1. junction between InAs0.375P0.625 and In0.625Ga0.375As grown on InP(001): HSE06 with spin–orbit coupling electron barrier from the first layer into the second -0.197 eV, hole barrier from the first layer into the second -0.223 eV, computed first layer's gap 0.956 eV, computed second layer's gap 0.536 eV
2. junction between Zn0.1875Mg0.8125S and ZnSe0.8125Te0.1875 grown on GaAs(001): HSE06 with spin–orbit coupling electron barrier from the first layer into the second -0.350 eV, hole barrier from the first layer into the second -1.803 eV, computed first layer's gap 4.159 eV, computed second layer's gap 2.006 eV